Computed values

According to HSE06 ΔSCF on r2SCAN+rVV10 geometries, an N atom (in C11H25HfN3; bonded to H, 2 C and Hf; donating an H bond to O; N-C 1.47 to 1.48 Å, N-Hf 2.39 Å) of reacted HfCp(NMe2)3 (turned into C11H25HfN3 (with H2 from the slab, on O)) on α-quartz SiO2(0001) with 9.7 geminal silanols per nm² (coverage 0.70 per nm²) (remark: not checked against measurements; other products may be lower) has a BE(N 1s) − BE(N 1s of N bound to 2 C and one Hf in gas-phase HfCp(NMe2)3) of 3.29 eV.